Calculated properties

| crystal | symmetry | case | method | remark | result |
|---|---|---|---|---|---|
| (10-10)-oriented CsI3V surface | P63/mmc | 6.9 Å film | PBEsol+U | not the ground state | net magnetic moment μ 0.60 μB per atom |
| SnGe2Si4 | Imm2 | neutral Si vacancy (site 7 of 8), 28-atom cell | DFT-PBEsol | - | calculated E_LUMO − E_HOMO 0.000 eV |
| Fe8Ga | I4/mmm | neutral iron vacancy defect (8-fold site), 27-atom cell | HISS | - | density of electronic states g(E) within roughly 0.4 eV on either side of the Fermi level 0.287 states/eV per atom; spin polarisation near the Fermi level -19.64 %; cell spin magnetic moment 66.36 Bohr magnetons; highest spin magnetic moment among all atomic sites 3.188 Bohr magnetons |
| Ga3N2P | P3m1 | neutral gallium vacancy defect (next to 3 N), 24-atom cell, from the pure elements | hybrid DFT (HSE06) | doubtful: it includes the strain energy of another functional's geometry | formation energy E_f 5.42 eV |
| N3NbTiZr | C2/c | - | vdW-DF | - | density of electronic states g(E) within roughly 0.4 eV on either side of the Fermi level 0.425 states/eV per atom |
| HfN6Ta3 | P21/m | neutral tantalum vacancy defect (site 1 of 3), 40-atom cell | DFT-PBEsol | - | density of electronic states g(E) within roughly 0.4 eV on either side of the Fermi level 0.175 states/eV per atom |
| GeSc5Se5 | P-1 | neutral selenium vacancy defect (site 1 of 3), 33-atom cell | hybrid DFT (HSE06) | - | density of electronic states g(E) within roughly 0.4 eV on either side of the Fermi level 0.319 states/eV per atom |
| S2TaTe2Zr | P3m1 | neutral tantalum antisite on the zirconium site, 24-atom cell | rVV10 | - | density of electronic states g(E) within roughly 0.4 eV on either side of the Fermi level 0.556 states/eV per atom |
| CuNiRu | P3m1 | neutral nickel vacancy defect, 27-atom cell, from the pure elements | DFT (r2SCAN) | - | formation energy E_f 1.71 eV |
| BaCa2Mg | P4mm | - | r2SCAN+SOC | doubtful: it includes the strain energy of another functional's geometry | formation enthalpy -0.02 eV per atom |
| Ca3Ge2In3Pd | P-62m | - | r2SCAN+SOC | - | density of electronic states g(E) within roughly 0.2 eV on either side of the Fermi level 0.248 states/eV per atom |
| Co2ScTi | - | (110)-oriented film, about 8 Å thick, with Lu for the outermost Sc | hybrid DFT (HSE06) | - | work function 3.78 eV |